{"compound": "Al₃BAs₄", "space_group": "R3m, no. 160", "method": "rMGGAC", "harmonic average of the effective mass of holes over crystal directions [mₑ]": 0.286}
{"compound": "CuFeBr₂I₂", "space_group": "P1, no. 1", "system": "under biaxial strain of +1% in the (010) plane", "method": "DFT-HSE06", "harmonic average of the effective mass of holes over crystal directions [mₑ]": 2.318, "largest single-site spin moment (m_max) [Bohr magnetons]": 3.932, "strain energy per atom [meV per atom]": 0.327, "average of the two in-plane principal stresses (tension taken as positive) [GPa]": 0.138}
{"compound": "InSiTe3", "system": "sheet, -3% biaxial strain in its plane", "method": "HSEsol", "remark": "doubtful", "harmonic average of the effective mass of holes over crystal directions [mₑ]": 0.269}
{"compound": "LiTiRhSn", "space_group": "F4̄3m, no. 216", "system": "in the LiZrRhSn lattice", "method": "DFT (LDA)", "remark": "doubtful", "harmonic average of the effective mass of holes over crystal directions [mₑ]": 1.052}
{"compound": "HfFe₂Ge", "space_group": "Fm3̄m, no. 225", "method": "mBJ", "harmonic average of the effective mass of holes over crystal directions [mₑ]": 0.356}
{"compound": "BeHg₃S₄", "space_group": "P4̄3m, no. 215", "method": "vdW-DF3-opt1", "remark": "doubtful: the gap is so narrow that the bands may be inverted", "harmonic average of the effective mass of holes over crystal directions [mₑ]": 0.885}
{"compound": "hafnium diselenide", "space_group": "Pca2₁, no. 29", "method": "TPSS", "harmonic average of the effective mass of holes over crystal directions [mₑ]": 0.275}
{"compound": "MgHg₂Se₃", "space_group": "Cc, no. 9", "method": "WC", "remark": "doubtful: the gap is so narrow that the bands may be inverted", "harmonic average of the effective mass of holes over crystal directions [mₑ]": 0.101}